We ran the RPA on a reaction (on r²SCAN's orbitals) on Cd2SeI2 (I-4m2) and found that its energy to give off solid I by the RPA is 1.05 eV per I atom.